First-principles data

polar orthorhombic (Pca21) ZrO2 with Nd on 6.25% of the cation sites and compensating vacancies on 1.56% of the O sites, (111)-oriented film, ε = -2% (biaxial), one Zr30Nd2O63 special quasirandom structure, monodomain, x1 along the long cell axis, x3 along P referenced to fluorite by r2SCAN (remark: not checked against measurements) -> piezoelectric constant e31 -0.97 C/m², piezoelectric constant e32 -1.91 C/m², piezoelectric constant e15 0.05 C/m², piezoelectric constant e24 0.76 C/m²